PBEsol run on hydroxylated (1-102) surface of α-Al2O3 at OH coverages of 4.1 nm⁻² (terminal) and 4.1 nm⁻² (bridging), band of the bend of OH bonded to Al (the higher in wavenumber of 2 such; one mode per cell) at the reacting site after the step O-H* + HfCl4 → O-HfCl3* + HCl, cell area 1.2 nm² (remark: not checked against measurements; the product may have lower forms; less sure, as it couples to atoms that were held; rough, from few k-points) finished: in-plane infrared intensity Ix + Iy per cell = 210 km/mol
RPBE run on near-interface V_O, SiO2 on the polar faces of GaN, 1.1 Å into the amorphous SiO2 from interface 2, the N face, (000-1), of GaN against SiO2, total charge 0, reaction: Si-Si + H2O → Si-OH + H-Si (remark: one path at one site in one model; an end point may not be fully relaxed; not checked against measurements) finished: initial-state energy on the reaction path, measured from the bare neutral site and isolated H2O = 0.18 eV, TS energy referenced to the separated reactants, neutral site and gas-phase H2O = 2.28 eV